PBEsol run on ordered Ge0.7Si0.3 [R3m], biaxially strained by +3% in the (0001) plane, cell otherwise fixed finished: mean distance to the nearest neighbour = 2.451 Å, shortest distance from Si to its first shell of neighbours = 2.425 Å, longest distance from Si to its first shell of neighbours = 2.477 Å
PBEsol run on α-manganese sulfide, cell parameters taken from MnSe finished: mean distance to the nearest neighbour = 2.617 Å, mean distance from the S site to its 6 nearest neighbours = 2.617 Å
PBEsol run on ZrN (zirconium nitride) [P63/mmc], cell parameters taken from NbN finished: mean distance to the nearest neighbour = 2.194 Å, mean distance from the Zr site to its 6 nearest neighbours = 2.194 Å
PBEsol run on InAlCO [P3m1], +2.4% biaxial strain in the (0001) plane, other dimensions held finished: mean distance to the nearest neighbour = 2.015 Å, shortest distance from Al to its first shell of neighbours = 1.924 Å, longest distance from Al to its first shell of neighbours = 2.062 Å
LDA run on Nb1 Te4 W1, isolated sheet, +3% uniaxial strain along the shortest lattice vector, other dimensions fixed finished: mean distance to the nearest neighbour = 2.721 Å, height between the outermost atoms = 3.775 Å, shortest distance from W to its first shell of neighbours = 2.691 Å, longest distance from W to its first shell of neighbours = 2.740 Å
PBE run on Ge1 Si1 Ta1 Ti1 [Cm], +5.4% shear deformation between [001] and [010] finished: mean distance to the nearest neighbour = 2.586 Å, shortest distance from Si to its first shell of neighbours = 2.548 Å, longest distance from Si to its first shell of neighbours = 2.871 Å
r2SCAN run on SrCaC2O6 [Pmc21], +2.25% biaxial strain in the (001) plane, other dimensions held finished: mean distance to the nearest neighbour = 1.532 Å, shortest distance from Sr to its first shell of neighbours = 2.590 Å, longest distance from Sr to its first shell of neighbours = 2.855 Å
r2SCAN run on ordered TiGe0.25Si1.75 [C2], +1.2% shear deformation between [001] and [010] finished: mean distance to the nearest neighbour = 2.530 Å, shortest distance from Si to its first shell of neighbours = 2.492 Å, longest distance from Si to its first shell of neighbours = 3.253 Å
r2SCAN run on Hf2 Mo1 Si8 W1 [Cmm2], cell parameters taken from Ta2WMoSi8 finished: mean distance to the nearest neighbour = 2.576 Å, mean distance from the Hf site to its 10 nearest neighbours = 2.685 Å
PBEsol run on TiO2 (titanium dioxide) [P3221], biaxially strained by +2.4% in the (11-20) plane, cell otherwise fixed finished: mean distance to the nearest neighbour = 1.828 Å, shortest distance from Ti to its first shell of neighbours = 1.825 Å, longest distance from Ti to its first shell of neighbours = 1.831 Å
PBEsol run on La1 O6 V2 Y1 [Pmn21], +3% shear deformation between [001] and [100] finished: mean distance to the nearest neighbour = 2.049 Å, shortest distance from V to its first shell of neighbours = 1.971 Å, longest distance from V to its first shell of neighbours = 2.014 Å
PBE+D3(BJ) run on SbVSe4 [P-6m2], on the lattice of SbVS4 finished: mean distance to the nearest neighbour = 2.601 Å, mean distance from the Se site to its 3 nearest neighbours = 2.601 Å
PBEsol run on Al1 Ga1 P1 Sb1 [P3m1], +3.38% shear deformation between [1-100] and [0001] finished: mean distance to the nearest neighbour = 2.447 Å, shortest distance from Sb to its first shell of neighbours = 2.581 Å, longest distance from Sb to its first shell of neighbours = 2.642 Å
PBEsol run on Mn1 Ru2 Si1 [Fm-3m], cell parameters taken from MnFe2Si finished: mean distance to the nearest neighbour = 2.391 Å, mean distance from the Ru site to its 8 nearest neighbours = 2.391 Å
rev-vdW-DF2 run on Cd1 Cl4 Sn1 [C2/m], cell parameters taken from PbSnCl4 finished: mean distance to the nearest neighbour = 2.771 Å, mean distance from the Cd site to its 6 nearest neighbours = 2.761 Å
PBE run on Co1 Ni1 Pt2 Si4 [Pm], biaxially strained by +4.5% in the (001) plane, cell otherwise fixed finished: mean distance to the nearest neighbour = 2.383 Å, shortest distance from Pt to its first shell of neighbours = 2.471 Å, longest distance from Pt to its first shell of neighbours = 2.995 Å
PBE+D3(BJ) run on Al2 Ga1 N4 P1 [Pmm2], cell parameters taken from GaAl2BN4 finished: mean distance to the nearest neighbour = 1.724 Å, mean distance from the P site to its first shell of neighbours = 1.688 Å
PBEsol run on LuF3 (lutetium fluoride) [P-3m1], +1.5% shear deformation between [1-100] and [11-20] finished: mean distance to the nearest neighbour = 2.200 Å, shortest distance from Lu to its first shell of neighbours = 2.135 Å, longest distance from Lu to its first shell of neighbours = 2.295 Å
PBEsol run on Bi3 Ga2 Sb1 Tl2 [Pm], biaxially strained by -3.6% in the (001) plane, cell otherwise fixed finished: mean distance to the nearest neighbour = 2.916 Å, shortest distance from Ga to its first shell of neighbours = 2.773 Å, longest distance from Ga to its first shell of neighbours = 2.996 Å
r2SCAN run on BaAlSn [P-6m2], on the lattice of BaAlGe finished: mean distance to the nearest neighbour = 2.879 Å, mean distance from the Sn site to its 3 nearest neighbours = 2.510 Å
r2SCAN run on Si2 Th3 [P4/mbm], biaxially strained by +2% in the (100) plane, cell otherwise fixed finished: mean distance to the nearest neighbour = 2.907 Å, shortest distance from Th to its first shell of neighbours = 3.146 Å, longest distance from Th to its first shell of neighbours = 3.624 Å
PBEsol run on Gd1 Pd3 [Pm-3m], biaxially strained by +1.6% in the (110) plane, cell otherwise fixed finished: mean distance to the nearest neighbour = 2.881 Å, shortest distance from Pd to its first shell of neighbours = 2.881 Å, longest distance from Pd to its first shell of neighbours = 2.927 Å
r2SCAN run on CaCl2 (calcium chloride), isolated sheet finished: mean distance to the nearest neighbour = 2.752 Å, height between the outermost atoms = 2.813 Å, lattice constant a = 4.097 Å, mean distance from the Ca site to its 6 nearest neighbours = 2.752 Å
PBE run on ZrS2 (zirconium disulfide), isolated sheet finished: mean distance to the nearest neighbour = 2.574 Å, height between the outermost atoms = 2.897 Å, lattice constant a = 3.685 Å, mean distance from the Zr site to its 6 nearest neighbours = 2.574 Å